Calculated properties

r2SCAN ΔSCF predicts that a Zn atom (neighbours O at 2.05, 2.11, 2.18, 2.23 and 2.26 Å; H at 1.80 Å; nearest metal Zn at 2.86 Å; 1.77 Å from the defect) at an O vacancy holding one H (charge +1; as H on metal; the missing O was bonded to 2 In and 2 Zn; nearest metals Zn at 1.8 Å, In at 2.1 Å, In at 2.5 Å, Zn at 2.6 Å and In at 3.1 Å) in amorphous mixed oxide of indium, gallium and zinc in the atomic proportions 3:1:2 (remark: not checked against measurements; a learned potential made the glass; without the cell's charged background, about 0.2 eV higher per unit of positive charge) has a XPS chemical shift ΔE_b of the Zn 2p level relative to its mean in the defect-free film of 0.30 eV. r2SCAN meta-GGA predicts that S at the fcc Rh Σ5 (210)[001] symmetric tilt GB (solute replacing Rh at 1.1 Å from the GB plane, coverage of 1 atom per 0.81 nm²) (remark: this method missed its lab check) has an E_seg vs. substitutional solute in bulk Rh (E_seg < 0: segregation favored) of -1.73 eV. rev-vdW-DF2 gives the reaction Ni(dmap)* + H* → Ni* + Hdmap* on Al/Ni-terminated NiAl(110) (Hdmap: 1-dimethylamino-2-propanol, dmap: 1-dimethylamino-2-propoxide) a transition-state Ni–O bond length for the bond being broken of 2.47 Å, a forming O-H bond distance at the TS of 1.30 Å, a magnitude of the imaginary vibrational wavenumber at the saddle point, slab kept rigid of 1142 cm-1, a net adsorbate charge at the transition state from Bader analysis of -1.15 e and a zero-point vibrational energy correction to the forward reaction barrier of -0.07 eV. PBEsol on HSE06 geometries predicts that the sulfur–aluminum complex (S_Si–Al_Si) in diamond cubic Si (Fd-3m) (charge 0, spin 1/2, about Cs symmetry, nucleus: Si with 1 S at 2.30 Å and 3 Si at 2.34 to 2.38 Å, 4.16 Å from the atom with the most spin, mean of 2 alike) (remark: the isotropic part lacks core polarization) has an isotropic hyperfine interaction with the ²⁹Si nucleus of -4.72 MHz and a ²⁹Si dipolar hyperfine coupling T (A∥ = a_iso + 2T) of -4.34 MHz. transition-state theory on r2SCAN+rVV10 predicts that the reaction C2H5S* → C2H5* + S* at a full inhibitor layer of ethanethiol (bound by EtSH → C2H5S* + ½ H2; 5.9 per nm²) on bare Mo(110) (1.54 nm² cell) (remark: this method missed its lab check on layers' densities and losses; the loss may only thin the layer; the product can fall back, so it assumes a further step that takes 1 s; the products may lie far above their lowest places) has a log10(r_net / s⁻¹) per site at 150 °C, competing reactions neglected of -1.5, a log10(r_net / s⁻¹) per site at 250 °C, competing reactions neglected of -1.2, a log10(r_net / s⁻¹) per site at 350 °C, competing reactions neglected of -1.0 and a log10(r_net / s⁻¹) per site at 450 °C, competing reactions neglected of -0.9. LAK + Landauer transport predicts that Mg at the Σ5 (210)[001] symmetric tilt grain boundary of Cu (fcc) (replacing Cu, 7.0 solute atoms per nm²) (remark: the same calculation in r2SCAN missed its lab check on pure metals' clean boundaries; may not be converged) has a ΔRA relative to the clean boundary of 0.083 fΩ m², a resistance–area product (RA) of 0.228 fΩ m², a mean electron reflectance of 20.8 % and a specific Landauer conductance (per unit area) of 0.9149 ×10¹⁵ S/m². ωB97X-D3(BJ) predicts that gaseous GaMe2(CF3)⁺ (doublet, cation of: dimethyl(trifluoromethyl)gallium) has a min. Ga-C distance (centre to ligand) of 1.913 Å, a center-to-ligand d_max(Ga–C) of 2.682 Å, a smallest C–Ga–C valence angle of 94 deg and a largest C–Ga–C bond angle of 170 deg. B2GP-PLYP-D3(BJ)//ωB97X-D3(BJ) gives the gas-phase dissociative ionization e⁻ + Zr(iPr)Cl3 → Zr(iPr)Cl2 + Cl⁺ + 2 e⁻ (remark: not checked against measurements) a thermodynamic threshold energy at 0 K of 18.02 eV. r2SCAN-D4/SMD//B3LYP-D4 predicts that the SiH-NH + HF reaction (aq, Si–N cleavage, corner site of the Si4(NH)6 cage model of silicon nitride, other corners bearing H) (3 additional explicit H₂O, etchant at 1 mol L⁻¹, associative reaction path) (remark: this method missed its lab check; in ωB97M-V/SMD it lies below a neighboring minimum, so is no barrier from that side) has a ΔG_TS2 relative to the free reactants (Si-N breaking, T = 25 °C) of -53.9 kJ mol⁻¹. LAK on r2SCAN geometries gives an O atom (bonded to 3 In; to 3 In and 1 Ga without the defect; 3.45 Å from the defect) at an O vacancy holding one H (charge -1; as H on metal; the missing O was bonded to 4 In; nearest metals In at 2.1 Å, In at 2.3 Å, In at 2.3 Å, In at 2.6 Å and Ga at 3.1 Å) in a-InGaO (In:Ga = 1:1) (remark: such values missed their lab check; a learned potential made the glass; it may ionize in a larger cell; metals trap two of the electrons, and in HSE06 such forms are almost never as stable as charge +1) a ¹⁷O C_Q of 2.14 MHz. transition-state theory on rev-vdW-DF2//r2SCAN+rVV10 predicts that the reaction HfCp(NMe2)3 → Hf(C5H5)(NMe2)2* + NMe2* (HfCp(NMe2)3 = (cyclopentadienyl)tris(dimethylamido)hafnium) at a full inhibitor layer of HCOOH (bound by HCOOH → CHO2* + ½ H2; 7.6 per nm²), less one molecule per cell, on bare ruthenium(0001) (cell footprint 1.57 nm², gas pressure set to 10 Pa) (remark: not checked against measurements; an unconfirmed saddle; the inhibitors move aside, over an unknown barrier; with estimated vibrations) has a log10 of the first-order rate constant for reaction of the adsorbed species, in s⁻¹, at 250 °C of -10.8. a collision-limit estimate on PBE0-D3(BJ) predicts that the gas-phase reaction CoCl2(tmeda) → CoCl(tmeda) + Cl (tmeda: tetramethylethylenediamine) (remark: not checked against measurements) has an upper limit of log10 k∞ (k∞ in s⁻¹) at 200 °C of -29.6, an upper limit of log10 k∞ (k∞ in s⁻¹) at 300 °C of -21.4 and an upper limit of log10 k∞ (k∞ in s⁻¹) at 400 °C of -15.7. optB88-vdW//rev-vdW-DF2 gives CH3C(C)NC(ads) → CH3CC(ads) + CN(ads) on Ni(111) (remark: the same calculation in rev-vdW-DF2 missed its lab check) a barrier height from the adsorbed reactant to the transition state of 1.04 eV. unimolecular rate theory on r2SCAN-D4//PBE0-D3(BJ) gives gaseous Co(EtCp)2 (10 Pa in N2 carrier gas at 100 Pa) (remark: the same calculation in ωB97M-V missed its lab check on main-group rates; a ground state's spin is unsure) an upper-limit log10 k_tot (k_tot in s⁻¹), single-step unimolecular dissociation, all channels, 100 °C of -12.7, an upper-limit log10 k_tot (k_tot in s⁻¹), single-step unimolecular dissociation, all channels, 200 °C of -6.2, an upper-limit log10 k_tot (k_tot in s⁻¹), single-step unimolecular dissociation, all channels, 300 °C of -2.0, an upper-limit log10 k_tot (k_tot in s⁻¹), single-step unimolecular dissociation, all channels, 400 °C of 0.9 and a temperature where the upper bound to the summed rate of one-step unimolecular decomposition pathways equals 0.01 s⁻¹ of 300 °C. B3LYP-D4/C-PCM predicts that the third transition state in the aqueous cleavage of the Al-Sb bond of Al(OH)2(H2O)-SbH2 (a cluster model of AlSb) by HCl (3 further explicit waters, etchant at 1 mol/L, its parts already together, a path on which the metal first binds the new group; at this point: H transfer) has an Al(central)–Sb(leaving) bond length of 4.351 Å and an imaginary frequency magnitude of 1229 cm-1. DFT (PBEsol) predicts that substitutional Cl_O in the a-HfO2-based stack between W(110) electrodes, O excess 6.2 nm⁻² (1.6 Å from the outermost electrode layer at interface 1, site with 1 Hf + 2 W nearest neighbours, areal density 8.8×10¹³ cm⁻²) (remark: one site in one model; includes a wider rearrangement of the stack; only its sign was checked against measurements) has a shift of the metal/oxide barrier for electrons (positive toward higher effective work function) of -0.10 eV.